Simulation summary

| Crystal | Symmetry | Functional | Result |
|---|---|---|---|
| rhombohedral Mg₄V₃O₇ | #148 | HSE06 | computed minimum vertical gap between the valence and conduction bands 3.14 eV; crystal density 4.50 g/cc; energy above the lowest-energy combination of other phases -5 meV/atom |
| rhombohedral Ca₂Ge₃O₈ | #166 | r²SCANh | computed minimum vertical gap between the valence and conduction bands 4.78 eV; crystal density 4.70 g/cc; energy above the lowest-energy combination of other phases 71 meV/atom |
| tetragonal Li₄MgMnN₄ | #121 | r²SCANh | computed minimum vertical gap between the valence and conduction bands 1.36 eV; crystal density 2.83 g/cc; energy above the lowest-energy combination of other phases 268 meV/atom |
| Cs2NiO3 | Cmce | r²SCAN | computed minimum vertical gap between the valence and conduction bands 0.47 eV |
| orthorhombic GaS₂ | #41 | r²SCAN+rVV10 | computed minimum vertical gap between the valence and conduction bands 1.32 eV |
| triclinic Zn₅Fe₅GaGeS₁₆ | #1 | HSE06 | computed minimum vertical gap between the valence and conduction bands 1.17 eV |
| AgBI4 | I-4 | r²SCANh | computed minimum vertical gap between the valence and conduction bands 4.05 eV; crystal density 4.64 g/cc; energy above the lowest-energy combination of other phases 7 meV/atom |
| monoclinic Mn(O₂)(SO₄)·4H₂O | #15 | r²SCAN+U+rVV10 | computed minimum vertical gap between the valence and conduction bands 1.46 eV |
| tetragonal NbBO₄ | #88 | HSE06 | computed minimum vertical gap between the valence and conduction bands 4.11 eV |
| tetragonal K₃Tc₂O₄F₃ | #139 | HSE06 | computed minimum vertical gap between the valence and conduction bands 2.14 eV |
| triclinic ScTaF₈ | #2 | r²SCAN+rVV10 | computed minimum vertical gap between the valence and conduction bands 5.90 eV |
| monoclinic YScHfSe₅ | #12 | r²SCAN+rVV10 | computed minimum vertical gap between the valence and conduction bands 0.94 eV |
| CuCo2FeO5 | P21 | r²SCAN+U | computed minimum vertical gap between the valence and conduction bands 0.25 eV |
| orthorhombic Ba₃Zn₃Bi₄ | #62 | r²SCAN | computed minimum vertical gap between the valence and conduction bands 0.15 eV |
| tetragonal Lu₂Zn₂O₅ | #88 | r²SCAN | computed minimum vertical gap between the valence and conduction bands 3.01 eV |
| ullmannite-type IrSbSe | P213 | r²SCAN+rVV10 | computed minimum vertical gap between the valence and conduction bands 1.67 eV |